Computed values

TaPt intermetallic (P4/mmm, no. 123) by GGA-PBEsol (remark: without LO-TO splitting) → top optical phonon 162 cm⁻¹
Al2GeTe (I-42d, no. 122), +0.75% shear strain between [100] and [001] by GGA-PBEsol → calculated smallest direct gap 0.979 eV
h-boron nitride (P6_3/mmc, no. 194), +2.4% biaxial strain in the (0001) plane, other dimensions held by HSE → calculated band gap 5.38 eV [experiment: unstrained BN (h-BN, P63/mmc): band gap 6.1 eV]
platinous sulfide (P4_2/m, no. 84), +1.5% biaxial strain in the (001) plane by HSE → lattice constant a 6.528 Å, lattice constant c 6.517 Å, density 10.87 g/cm³, mean distance to the nearest neighbour 2.328 Å, shortest distance from S to its first shell of neighbours 2.314 Å, longest distance from S to its first shell of neighbours 2.366 Å [experiment: unstrained PtS (cooperite, tetragonal, P42/mmc): density 10.04 g/cm³]
Sc6YBiO12 (scandium yttrium bismuth oxide) (R-3, no. 148) by GGA-PBEsol → energy of formation -3.21 eV per atom
ordered Mg0.125Zn0.875O (P3m1, no. 156), -1.5% biaxial strain in the (0001) plane by r2SCAN+D3(BJ) → calculated band gap 1.53 eV
InGaSSe (R3m), -2% biaxial strain in the (0001) plane by vdW-DF-cx → energy relative to the unstrained cell 6.048 meV/atom, mean in-plane stress, positive in tension -1.976 GPa
CaSSeSn (Pmm2, no. 25) by LDA → lowest optical phonon at the zone centre (negative if imaginary) 25.13 cm⁻¹